## solid Y$_2$O$_3$ (space group Ia-3), etch reaction 1/2 Y2O3(s) + 3 CH3COOH(g) → Y(CH3COO)3(g) + 1.5 H2O(g)
RPBE//r2SCAN+rVV10 results
remark: only r2SCAN+rVV10 has a lab check's verdict
overall reaction energy, normalised to the number of atoms removed: -0.22 eV

## the reaction HfHF* → HfF* + H* on Hf/N-terminated HfN(100)
r2SCAN+rVV10//rev-vdW-DF2 results
remark: the same calculation in rev-vdW-DF2 missed its lab check
transition-state energy relative to the adsorbed reactant: 1.31 eV

## amorphous phase of In-Ga-Zn-O with 1:1:2 cation stoichiometry, In atom (neighbours O at 2.14, 2.16, 2.19, 2.24 and 2.46 Å; H at 1.87 Å; nearest metal Zn at 2.97 Å; 1.87 Å from the defect) at an O vacancy holding one H (charge 0; as H on metal; the missing O was bonded to 3 In and 1 Zn; nearest metals Zn at 1.9 Å, In at 2.0 Å, In at 2.3 Å, In at 2.6 Å and Zn at 3.7 Å)
HSE06 on r2SCAN geometries results
remark: not checked against measurements; a learned potential made the glass; it may ionize in a larger cell; this method's Ga and In couplings were 30 to 70% too small in two measured radicals; the isotropic part lacks core polarization; this form is never the stable one in HSE06
¹¹⁵In isotropic hyperfine coupling constant: 1247 MHz
¹¹⁵In hyperfine coupling tensor principal component (smallest in magnitude): 1213 MHz
principal ¹¹⁵In hyperfine coupling constant of intermediate magnitude: 1214 MHz
¹¹⁵In HFCC (largest-magnitude principal component): 1313 MHz

## gas-phase reaction between Ti(CH$_3$)Cl$_3$ and atomic Cl yielding Ti(CH$_2$)Cl$_3$ and HCl by abstraction
PW6B95-D3(BJ)//ωB97X-D3(BJ) results
remark: the same calculation in ωB97M-V missed its lab check on transition metals' reaction enthalpies
298 K reaction enthalpy: -16.8 kJ mol⁻¹

## bare SrO-terminated tetragonal SrTiO$_3$(001), etch step CH3F(g) → CH3 (on 1 O) + F (on 2 Sr), with the surface's Ti-O parted (CH3F breaking its C-F bond), 1.21 nm² supercell
transition-state theory on rev-vdW-DF2//r2SCAN+rVV10 results
remark: not checked against measurements
log10(rate/s⁻¹) per free site, from the gas at 1 Torr and 25 °C: -20.5
log10(rate/s⁻¹) per free site, from the gas at 1 Torr and 250 °C: -10.7
log10(rate/s⁻¹) per free site, from the gas at 1 Torr and 600 °C: -5.3
log10 of the first-order rate constant in s⁻¹ for reaction of the adsorbed reactant at 25 °C: -15.9
log10 of the first-order rate constant in s⁻¹ for reaction of the adsorbed reactant at 250 °C: -3.9
log10 of the first-order rate constant in s⁻¹ for reaction of the adsorbed reactant at 600 °C: 2.6

## monoclinic ZrO$_2$, complex formed by a germanium-for-zirconium substitution and a scandium-for-zirconium substitution (Ge$_\text{Zr}$–Sc$_\text{Zr}$), charge state -1
r²SCAN results
O Bader charge (one atom, 1.1 Å from the defect center): -1.31 e
O Bader charge (one atom, 2.1 Å from the defect center): -1.30 e
O Bader charge (one atom, 2.2 Å from the defect center): -1.29 e
O Bader charge (one atom, 2.4 Å from the defect center): -1.30 e
O Bader charge (one atom, 2.8 Å from the defect center): -1.37 e
O Bader charge (one atom, 2.9 Å from the defect center): -1.33 e

## amorphous Ga-Zn mixed oxide with a molar Ga-to-Zn ratio of 1:2, Zn atom (neighbours O at 1.91, 1.97, 2.00 and 2.13 Å; nearest metal Zn at 2.86 Å; 3.69 Å from the defect) at an O vacancy (charge +2; the missing O was bonded to 1 Ga and 3 Zn; nearest metals Zn at 2.3 Å, Zn at 2.8 Å, Zn at 3.3 Å, Zn at 3.3 Å and Zn at 3.6 Å)
r2SCAN ΔSCF results
remark: not checked against measurements; a learned potential made the glass; includes a lasting rearrangement of the glass; without the cell's charged background, about 0.2 eV higher per unit of positive charge
Zn 2p chemical shift in binding energy, referenced to the average of all Zn sites in the defect-free film: -0.48 eV

## reconstructed OH-terminated amorphous SiO$_2$ after addition of HCl at 1.4 per nm², recoil ejection of SiCl(OH) from the surface, T = 0 K, supercell area 1.45 nm², outward normal recoil of the whole SiCl(OH) species, with its Si atom 2.65 Å deeper than the topmost atom and 2 Si–O bonds to the surface
r²SCAN results
remark: a learned potential made the glass
mean Bader charge on the bonded O neighbors before the kick: -1.62 e

## the aqueous cleavage of the Sc-N bond of ScCl2(H2O)-NHSc(OH)2(H2O) (a cluster model of ScN) by HCl, 3 further explicit waters, etchant at 1 mol/L, its parts already together, a path on which the metal first binds the new group
ωB97M-V/C-PCM//B3LYP-D4 results
remark: this method missed its lab check; the metal has fewer neighbors than in many solids, so may react far more easily than its film; the metal may hold too few waters; ωB97M-V's barriers on metals are below measured ones; forms with a further bridge, which can be much lower, were left out
Gibbs free energy of activation ΔG‡ at 25 °C for the greatest climb from the reactants or any previously reached minimum: 83.7 kJ mol⁻¹
decadic logarithm of the Eyring–Polanyi rate per bond in s⁻¹ at 25 °C with the pre-formed etchant complex at 1 mol dm⁻³: -1.9

## monoclinic HfO$_2$(010) sandwiched between Pt(111) electrodes, Hf atom (bonded to 7 O at 2.08 to 2.22 Å; 1.9 Å from the defect's centre; 5.1 Å into the monoclinic HfO2(010) from the electrode's outer plane) at an O vacancy (4.1 Å into the monoclinic HfO2(010) from the electrode's outer plane) in a stack
LAK ΔSCF on r2SCAN geometries results
remark: atoms' shifts narrowly missed their lab check; one small model of the interface; atoms move off their sites; the defect has rebonded away from its first site; the oxide's binding energies are probably too high
Hf 4f core-level shift relative to the free HfF$_4$ molecule (solid BE from E$_F$, molecular BE from E$_{vac}$): -8.36 eV

## cubic TiN (titanium nitride) (space group Fm$\bar{3}$m), vacancy-mediated migration of gallium, substituting for N, as a complex with a vacant N site
PBEsol on r2SCAN geometries results
remark: not checked against measurements; activation energies built on it missed their lab check
3D migration barrier: 2.83 eV
energy of the highest solute–vacancy exchange transition state above the lowest-energy solute–vacancy pair: 2.33 eV

## bixbyite In2O3 (space group Ia-3), Zr on In's site next to interstitial O, charge 0, spin 1/2, on the In site with 6 O at a mean 2.19 Å, about C1 symmetry, nucleus: In with 6 O at 2.10 to 2.23 Å, 2.1 Å from the atom with the most spin
HSE results
remark: this charge is never the stable one
e²Qq/h of ¹¹⁵In: 188 MHz
quadrupole asymmetry parameter: 0.33
site spin magnetisation (Voronoi-cell integration): -0.006 electrons
local s-channel spin population (PAW-sphere projection): -0.003 electrons
p-orbital spin population in the atom's PAW sphere: -0.004 electrons

## O interstitial near the amorphous Al$_2$O$_3$/amorphous InGaZn$_4$O$_7$ interface, 4.4 Å from interface 1 in a-Al$_2$O$_3$, bonded to 3 Al for q = +2 and to 4 Al for q = -2
TASK results
remark: one site in one model; a metastable level in HSE06; the glass itself may hold the carrier; the defect moves or rebonds away from this site; the same calculation in HSE06 missed its lab check
(0/-1) charge transition level above the a-InGaZn$_4$O$_7$ VBM: 0.81 eV

## rearranged form of fluorinated β-Ga2O3(010), with terminal F and bridging F, recoil ejection of F from the surface, kick 25° from the outward normal at a random open azimuth to the F atom, which has 1 F-Ga bond to the surface and is outermost, 1.37 nm² cell at 0 K
r²SCAN results
remark: not checked against measurements
neutral F removal energy at frozen geometry: 5.16 eV

## CH$_2$CCHC(CH$_2$)OH on a NiSi(010) surface terminated by both Ni and Si atoms (indexed with b < a < c)
rev-vdW-DF2 results
remark: this method missed its lab check
surface binding energy of the adsorbate, E$_b$ (negative if bound): -3.44 eV
formation energy E$_f$ with respect to gaseous CH$_4$, H$_2$O and H$_2$: 4.32 eV

## monoclinic P21/c HfO$_2$ co-doped with Sc (3.12%) and V (3.12%) on the cation sublattice, zero pressure, one Hf$_{30}$ScVO$_{64}$ SQS
r2SCAN+rVV10 results
remark: not checked against measurements
mean optical dielectric constant: 4.74